First-principles data

According to transition-state theory on rev-vdW-DF2//r2SCAN+rVV10, the reaction [C7H18NO2Si]* + Ru(tmm)(CO)3 → [C7H18NO2Si]Ru(tmm)(CO)2* + CO (Ru(tmm)(CO)3 = tricarbonyl(trimethylenemethane)ruthenium) at a full inhibitor layer of (3-aminopropyl)triethoxysilane (bound by APTES + H* → SiC7H18NO2* + C2H6O; 1.4 per nm²) on a-SiO₂ (4.1 OH/nm²) (1.45 nm² surface unit cell, gas-phase pressure of 10 Pa) (remark: not checked against measurements; an unconfirmed saddle; one patch of a glass that a learned potential made; other bonds change too; the slab has a lower form; with estimated vibrations) has an Arrhenius activation energy of the surface reaction starting from the adsorbed state at 250 °C of 1.50 eV, a log10 of the forward rate constant from the adsorbed state (s⁻¹) at 250 °C of -2.5, a base-10 logarithm of the reverse rate coefficient in s⁻¹ at 250 °C of 5.7 and a lg of the reactive collision probability at the surface at 250 °C of -16.0.
At the transition-state theory on optB88-vdW//r2SCAN+rVV10 level, the reaction HfCl4 → HfCl3* + Cl* at a full inhibitor layer of butanethiol (bound by BuSH → C4H9S* + ½ H2; 5.7 per nm²) on clean (0001) facet of Ru (1.57 nm² surface unit cell, gas-phase pressure of 10 Pa) (remark: not checked against measurements; from a constrained structure, not a true saddle; the inhibitors move aside, over an unknown barrier; the top may be a constrained point on the way into the layer; with estimated vibrations) shows an Arrhenius activation energy of the surface reaction starting from the adsorbed state at 250 °C of 2.29 eV, a log10 of the forward rate constant from the adsorbed state (s⁻¹) at 250 °C of -10.0, a base-10 logarithm of the reverse rate coefficient in s⁻¹ at 250 °C of 5.4 and a log10 of the forward turnover frequency in s⁻¹ at 250 °C, neglecting the reverse reaction of -18.9.
According to transition-state theory on r2SCAN+rVV10, the reaction O-H* + MoO2Cl2 → O-MoO2Cl* + HCl at a full inhibitor layer of chlorotrimethylsilane (bound by SiMe3Cl + H* → SiC3H9* + HCl; 2.7 per nm²) on amorphous Al2O3 with 7.2 OH per nm² (1.11 nm² cell, gas at 10 Pa) (remark: not checked against measurements; one patch of a glass that a learned potential made; the slab has a lower form; with estimated vibrations) has an Arrhenius activation energy of the surface reaction starting from the adsorbed state at 400 °C of 0.76 eV, a log10 of the pre-exponential factor for the reaction from the adsorbed state in s⁻¹ at 400 °C of 13.2, a log10 of the forward rate constant from the adsorbed state (s⁻¹) at 400 °C of 7.5, a base-10 logarithm of the reverse rate coefficient in s⁻¹ at 400 °C of 9.2 and a lg of the reactive collision probability at the surface at 400 °C of -6.2.
According to transition-state theory on rev-vdW-DF2//r2SCAN+rVV10, the reaction [C2H5O]* + MoCl5 → Cl* + [C2H5O]MoCl4 at a full inhibitor layer of ethanol (bound by EtOH + OH* → C2H5O* + H2O; 5.6 per nm²) on Cu₂O(100) with 5.6 bridging OH/nm² (model of native copper oxide) (1.43 nm² surface unit cell, gas-phase pressure of 10 Pa) (remark: not checked against measurements; from a constrained structure, not a true saddle; the adsorbed precursor is ionized, so this holds only at about one per cell; with estimated vibrations) has an Arrhenius activation energy of the surface reaction starting from the adsorbed state at 400 °C of 1.06 eV and a log10 of the forward rate constant from the adsorbed state (s⁻¹) at 400 °C of 5.2.
At the transition-state theory on optB88-vdW//r2SCAN+rVV10 level, the reaction [C2H3O2]* + HfCl4 → Cl* + [C2H3O2]HfCl3* at a full inhibitor layer of acetic acid (bound by AcOH + OH* → C2H3O2* + H2O; 6.7 per nm²), less one molecule per cell, on amorphous HfO2 with 6.7 OH per nm² (1.19 nm² cell, gas at 10 Pa) (remark: not checked against measurements; an unconfirmed saddle; one patch of a glass that a learned potential made; with estimated vibrations) shows an Arrhenius activation energy of the surface reaction starting from the adsorbed state at 250 °C of 1.37 eV, a log10 of the forward rate constant from the adsorbed state (s⁻¹) at 250 °C of -0.1 and a log10 of the forward turnover frequency in s⁻¹ at 250 °C, neglecting the reverse reaction of -0.1.
At the transition-state theory on optB88-vdW//r2SCAN+rVV10 level, the reaction Hf(NMe2)4 → C8H23HfN4* + H* (by C-H scission; Hf(NMe2)4 = tetrakis(dimethylamido)hafnium) at a full inhibitor layer of iodoethane (bound by EtI → C2H5* + I*; 2.7 per nm²) on bare Cu(111) (1.48 nm² cell, gas at 10 Pa) (remark: not checked against measurements; the inhibitors move aside, over an unknown barrier; with estimated vibrations) shows an Arrhenius activation energy of the surface reaction starting from the adsorbed state at 250 °C of 0.90 eV, a log10 of the forward rate constant from the adsorbed state (s⁻¹) at 250 °C of 1.3 and a lg of the reactive collision probability at the surface at 250 °C of -10.4.
At the transition-state theory on ωB97M-V//r2SCAN+rVV10 level, the reaction MoO2Br* + H2 → MoHO2* + HBr on amorphous Si₃N₄ at coverages of 4.3 NH₂/nm² and 4.3 NH/nm² after conversion of one N-H* site to N-MoO₂Br* by MoO₂Br₂ with release of HBr (1.16 nm² surface unit cell, gas-phase pressure of 10 Pa) (remark: not checked against measurements; its edge-sharing tetrahedra may be unusually reactive; one patch of a glass that a learned potential made; the precursor's own reaction is doubtful; the slab has a lower form) shows an Arrhenius activation energy of the surface reaction starting from the adsorbed state at 250 °C of 1.23 eV, a log10 of the forward rate constant from the adsorbed state (s⁻¹) at 250 °C of -1.9 and a lg of the reactive collision probability at the surface at 250 °C of -14.4.
According to transition-state theory on optB88-vdW//r2SCAN+rVV10, the reaction MoCl5 → MoCl4* + Cl* at a full inhibitor layer of aniline (bound by aniline → C6H6N* + ½ H2; 4.5 per nm²), less one molecule per cell, on bare (100) face of TiN (1.78 nm² surface unit cell, gas-phase pressure of 10 Pa) (remark: not checked against measurements; from a constrained structure, not a true saddle; the adsorbed precursor is ionized, so this holds only at about one per cell; the top may be a constrained point on the way into the layer; with estimated vibrations) has an Arrhenius activation energy of the surface reaction starting from the adsorbed state at 400 °C of 0.25 eV and a log10 of the forward rate constant from the adsorbed state (s⁻¹) at 400 °C of 10.3.